With PBEsol on HSE06 geometries, we obtain for As on Si's site next to vanadium (V, which isn't a vacancy) on Si's site in 4H-SiC (space group P63mc) (4H polytype, charge +1, spin 1/2, on the hexagonal site of Si and the quasi-cubic site of Si, about Cs symmetry, nucleus: Si with 4 C at 1.87 to 1.89 Å, 3.11 Å from the atom with the most spin, mean of 2 alike) (remark: the isotropic part lacks core polarization) a ²⁹Si isotropic hyperfine coupling constant of -12.7 MHz and a ²⁹Si anisotropic hyperfine parameter b (with A∥ = a + 2b) of -0.82 MHz.